underdense amorphous InGaZnO4 of density 4.75 g/cm³, O atom (bonded to 2 In and 2 Zn at 2.05 to 2.21 Å), defect-free, quenched sample 4; r2SCAN with semicore states (remark: such values missed their lab check; a learned potential made the glass); ¹⁷O C_Q: 2.38 MHz